Calculations on tetragonal ordered Mg0.5Zn0.5O (I4_1/amd, no. 141) with the RPA on the rivals' mixture (on r2SCAN's orbitals) yield an energy above the rivals' mixture by the RPA of 54 meV per atom.